{"compound": "amorphous In-Ga-Zn oxide (In:Ga:Zn = 2:1:1)", "system": "O atom (bonded to 2 In and 1 Ga; 3.93 Å from the defect) at interstitial H (charge -1; as a hydroxyl; nearest metals In at 2.7 Å, In at 2.8 Å, In at 2.9 Å, Ga at 2.9 Å and Ga at 2.9 Å)", "method": "DFT (r2SCAN)", "remark": "such values missed their lab check; a learned potential made the glass; metals trap two of the electrons, and in HSE06 such forms are almost never as stable as charge +1; includes a lasting rearrangement of the glass", "quadrupole coupling C_Q of ¹⁷O [MHz]": 3.52, "field-gradient asymmetry η": 0.70}
{"compound": "Ir(acac)(CO) adsorbed on Al/Ir-terminated IrAl(110)", "system": "acac: acetylacetonate", "method": "r2SCAN+rVV10//rev-vdW-DF2", "remark": "the same calculation in rev-vdW-DF2 missed its lab check", "formation energy (against Ir(s), CH4(g), H2O(g) and H2(g)) [eV]": 6.49}
{"compound": "α-quartz SiO2", "space_group": "P3221", "system": "B on Si's site next to interstitial F, charge -1, C1 symmetry, local vibrational mode: the 3rd highest of 4, in a phonon gap", "method": "DFT (r2SCAN)", "share of the mode's kinetic energy (on an O 1.37 Å from the defect's B, the higher in share of 2 such)": 0.26, "share of the mode's kinetic energy (on a nearby Si, the highest in share of 3 such)": 0.23, "share of the mode's kinetic energy (on the defect's B)": 0.18, "share of the mode's kinetic energy (on an O 1.37 Å from the defect's B, the lower in share of 2 such)": 0.08, "share of the mode's kinetic energy (on an O 1.36 Å from the defect's B)": 0.07, "share of the mode's kinetic energy (on a nearby Si, the 2nd highest in share of 3 such)": 0.07}
{"compound": "IGZO", "space_group": "P2/m", "system": "F interstitial next to a Mg-for-Zn substitution, -1 charge state, Ga and Zn arranged in ordered rows", "method": "DFT (r2SCAN)", "remark": "such values missed their lab check", "initial-state O 1s binding-energy shift from the perfect crystal (one atom 2.0 Å from the defect's centre, the 3rd highest in value of 3 sorts there) [eV]": -1.10, "initial-state O 1s binding-energy shift from the perfect crystal (one atom 2.0 Å from the defect's centre, the 2nd highest in value of 3 sorts there) [eV]": -1.02, "initial-state O 1s binding-energy shift from the perfect crystal (one atom 2.0 Å from the defect's centre, the highest in value of 3 sorts there) [eV]": -0.67, "initial-state O 1s binding-energy shift from the perfect crystal (one atom 2.7 Å from the defect's centre) [eV]": -0.41, "initial-state O 1s binding-energy shift from the perfect crystal (one atom 3.0 Å from the defect's centre) [eV]": -0.54, "initial-state O 1s binding-energy shift from the perfect crystal (one atom 3.1 Å from the defect's centre, the lower in value of 2 sorts there) [eV]": -0.92}
{"compound": "W(110) with adsorbed WOF4", "method": "detailed balance with unit sticking on rev-vdW-DF2", "remark": "this method missed its lab check on binding energies", "log10 of the desorption rate constant in s⁻¹ (200 °C)": -12.5, "log10 of the desorption rate constant in s⁻¹ (300 °C)": -7.3, "log10 of the desorption rate constant in s⁻¹ (400 °C)": -3.7}
{"compound": "stack of two identically oriented BN monolayers gliding from the Ab Bc to the Ab Ca arrangement", "system": "with +2% biaxial strain applied, stacking notation starts at the bottom, capitals mark anions", "method": "optB86b-vdW", "remark": "not checked against measurements", "lattice constant (fixed at the lone layer's with this strain) [Å]": 2.560, "change in the electrostatic potential step (vacuum above minus below) [mV]": -308.0, "switchable 2D polarization (half the magnitude of the change in the vertical dipole per area) [pC/m]": 1.364, "2D elastic constant C11 of one layer [N/m]": 253.7, "2D elastic constant C12 of one layer [N/m]": 42.3}
{"compound": "removal of one chlorine atom from an isolated AlCl2(SH) molecule to leave AlCl(SH)", "method": "PBE0-D3(BJ)//ωB97X-D3(BJ)", "remark": "not checked against measurements", "bond dissociation energy at 0 K [eV]": 4.84}
{"compound": "H interstitial near the interface of noncrystalline SiO2 on noncrystalline InGaZnO4 (model 2)", "system": "on the a-SiO2 side, 0.4 Å from interface 2, bonds: 1 O at charge +1, 1 Zn at charge -1", "method": "hybrid DFT (HSE06)", "remark": "one site in one model; one charge is only metastable; the H stays a proton, with its electrons on the stack's own atoms; its depth differs with its charge; this method missed its lab check", "transition level above valence band of amorphous InGaZnO4 (+1/0) [eV]": 4.70, "transition level below conduction band of amorphous InGaZnO4 (+1/0) [eV]": -2.08, "transition level above valence band of amorphous SiO2 (+1/0) [eV]": 5.45, "transition level below conduction band of amorphous SiO2 (+1/0) [eV]": 2.02}
{"compound": "monoclinic hafnium oxide", "space_group": "P21/c", "system": "Ta interstitial, overall spin moment 1 μB when the defect charge is +4, 0 μB when it is +3", "method": "DD-r2SCAN", "remark": "the spin is unsure; an unsure charge correction; such barriers missed their lab check, and real ones can be far lower", "classical capture barrier from the configuration-coordinate curves (electron capture at charge +4) [eV]": 1.75, "Marcus capture barrier (electron capture at charge +4) [eV]": 1.47}
{"compound": "Ga in place of one Si atom in the top plane of the Co/Si-terminated CoSi(100) surface", "method": "r2SCAN+rVV10 on rescaled rev-vdW-DF2 geometries", "remark": "the same calculation in rev-vdW-DF2 missed its lab check on pure metals; the slab may have a lower magnetic state; the clean slab may be magnetic", "substitution energy (Ga taken from gaseous GaH3 minus 3/2 H2, Si returned to solid Si) [eV]": -1.15}
{"compound": "bare zinc-blende ZnS(110)", "method": "HSE06 ΔSCF on r2SCAN+rVV10 geometries", "remark": "its lab check passed, but had no case like this; its calibration, in a metal, may not carry over", "core-level Zn 2p3/2 binding energy (interior line, about 4 Å deep, from the vacuum level, calibrated to one measured line) [eV]": 1027.37}
{"compound": "the reaction AlHCl2* → AlHCl* + Cl* on Cu(111)", "method": "rev-vdW-DF2", "Al-Cl distance in the transition state (breaking bond) [Å]": 3.35, "magnitude of the transition state's imaginary frequency (rigid slab) [cm-1]": 44, "net Bader charge on the adsorbate in the transition state [e]": 0.05, "zero-point correction to the forward barrier [eV]": -0.02}
{"compound": "hexagonal La2O3", "space_group": "P-3m1", "system": "Al on La's site, net spin 1 μB at charge +1 and 0 μB at charge 0", "method": "DD-r2SCAN", "remark": "such values missed their lab check", "emission width at 0 K (electron capture at charge +1) [eV]": 0.48}
{"compound": "Ru(0001), with a quarter layer of O in hcp hollows (2×2)", "system": "surface Ru atom (bonded to H and 9 Ru, and to Al of the adsorbate; 1.2 Å below the adsorbate-free surface's top heavy atom) beside intact adsorbed AlHMe2, coverage 0.99 per nm²", "method": "r2SCAN on r2SCAN+rVV10 geometries", "remark": "partly dissociated, with a bond stretched by over 18%; at best metastable, as a reacted form is lower", "Bader charge of Ru (ground state) [e]": -0.02, "Bader charge of Ru (with the core hole, counting its charge) [e]": -0.33}
{"compound": "Au2Ga", "space_group": "Cmc21", "system": "geometry optimized at the r²SCAN level, axis convention a < c < b", "method": "r2SCAN + Boltzmann transport with a constant relaxation time", "remark": "this method missed its lab check on Hall coefficients for a constant mean free path", "ordinary weak-field Hall coefficient at 295 K (negative if electron-like) (field along a) [×10⁻¹⁰ m³/C]": -3.39, "ordinary weak-field Hall coefficient at 295 K (negative if electron-like) (field along b) [×10⁻¹⁰ m³/C]": 2.00, "ordinary weak-field Hall coefficient at 295 K (negative if electron-like) (field along c) [×10⁻¹⁰ m³/C]": 4.13, "ordinary weak-field Hall coefficient at 295 K (negative if electron-like) (averaged over directions) [×10⁻¹⁰ m³/C]": 0.916}
{"compound": "gaseous Ge(OEt)3⁺", "system": "singlet, cation of: triethoxogermanium", "method": "ωB97X-D3(BJ)", "zero-point energy [eV]": 5.822}